Simulation summary

DFT (r2SCAN) run on amorphous In-Zn mixed oxide with a molar In-to-Zn ratio of 1:1, 12 O atoms (those within 4 Å of the defect) at interstitial H (charge -1; as H on metal; nearest metals In at 1.9 Å, Zn at 2.0 Å, In at 2.2 Å, In at 3.0 Å and In at 3.4 Å) (remark: not checked against measurements; a learned potential made the glass; usually not the lowest form at this charge; includes a lasting rearrangement of the glass; without the cell's charged background, about 0.2 eV higher per unit of positive charge) finished: average defect-induced change in the initial-state O 1s binding energy of the same atoms = -0.13 eV